First-principles data

Compound, Space group, System, Functional, Remark, Result
Ti2VSi2 (titanium vanadium silicide), #127, -, GGA-PBEsol, -, volume 14 Å^3/atom
Mo-Cu compound Mo3Cu, #71, -, HSE, -, formation enthalpy 0.3 eV atom⁻¹
In5Ga2N3As4, R3m, -, PET-OMAD-S (machine-learned potential), -, volume 21 Å^3/atom
AlGe3C3N, #6, -, AK13, -, CBM effective mass 0.45 m0
Nb-Ir compound NbIr3, #221, +2% axial strain in the [110] direction, r2SCAN+D3(BJ)-ATM, -, DOS within ~0.2 eV of EF 0.353 states/eV per atom; mean magnitude of the group velocity on the Fermi surface 6.496 10⁵ m/s; total energy per atom referenced to zero strain 9.967 meV per atom; axial stress under uniaxial loading (tensile positive) 10.49 GPa
La2Zn3Hg3Si2 (lanthanum zinc mercury silicide), #5, -, GGA-PBEsol, -, longitudinal sound velocity vl (polycrystalline) 4.012 km s⁻¹; S-wave velocity of the polycrystalline material 2.281 km s⁻¹; Debye temperature from elastic wave velocities 276.6 K
Cr2IrRh, P4/mmm, -, GGA-PBEsol, -, calculated E_gap 0.0 eV
ScRhSe (scandium rhodium selenide), #216, -, LDA, without LO-TO splitting, highest-frequency Γ mode without LO–TO splitting 243 cm⁻¹
Hf4N (hafnium nitride), #221, -0.75% axial strain in the [001] direction, HSE, -, lowest q = 0 optical phonon frequency ν_opt (minus sign if imaginary) 83.43 cm⁻¹
Zr2Ti3WC6 (zirconium titanium tungsten carbide), #123, -, PET-MAD-S 1.6 (machine-learned potential), -, volume 11 Å^3/atom
PdAgO2 (palladium silver oxide), #12, -, GGA-PBEsol, -, volume 13 Å^3/atom
Al2GeO5, #63, -, GGA-PBEsol, -, CBM effective mass 0.43 m0